O8SnZr3 [#215] by the study of doping limits (r2SCAN, against HSE06's band edges) => EC − EF at the n-type doping limit 1.57 eV, p-type doping limit relative to the valence band maximum 1.87 eV
HgN28Si14W7 [#174] by the study of doping limits (r2SCAN+rVV10, against HSE06's band edges) => EC − EF at the n-type doping limit -0.35 eV
Mg2SnSiAs4 [I-4] by the study of doping limits (r2SCAN+rVV10, against HSE06's band edges) => EC − EF at the n-type doping limit 0.28 eV, p-type doping limit relative to the valence band maximum 0.46 eV
germanium(II) sulfide [#62] by the study of doping limits (r2SCAN+rVV10, against HSE06's band edges) => EC − EF at the n-type doping limit 0.51 eV